| formula | case | method | remark | in-plane (⊥ c) lattice thermal conductivity at 300 K [W m-1 K-1] | c-axis lattice thermal conductivity κL at 300 K [W m-1 K-1] |
|---|---|---|---|---|---|
| sapphire (Al2O3) | Si_i defect, 1E20 defects/cc, defect charge +4, free-carrier scattering off | HSE06 (partly with r2SCAN force constants) + T-matrix and Boltzmann transport | the same calculation in r2SCAN missed its lab check on dopants that give free carriers; the defect's scattering is probably a little low | 26.5 | 27.4 |